{"compound": "α-gallium sesquioxide", "space_group": "R-3c", "system": "Mg at the Ga position, charge +1, no free-carrier scattering, 1e20 defects/cm³", "method": "HSE06 (partly with r2SCAN force constants) + T-matrix and Boltzmann transport", "remark": "the same calculation in r2SCAN missed its lab check on dopants that give free carriers; the defect's scattering is probably a little low", "average phonon-defect scattering rate at 1.5 THz [ns⁻¹]": 2.6, "average phonon-defect scattering rate at 2 THz [ns⁻¹]": 8.3, "average phonon-defect scattering rate at 3 THz [ns⁻¹]": 59, "average phonon-defect scattering rate at 4 THz [ns⁻¹]": 95, "average phonon-defect scattering rate at 6 THz [ns⁻¹]": 100, "average phonon-defect scattering rate at 8 THz [ns⁻¹]": 150}